Calculated properties

Calculations on calcium nickel platinum oxide (CaNiPtO4) (Imma) with r2SCAN+U and HSE06 yield an ωLO,max of 688 cm^-1.
With r2SCAN, we obtain for indium tin oxide (In4Sn3O12) (P-1) an ωLO,max of 714 cm^-1.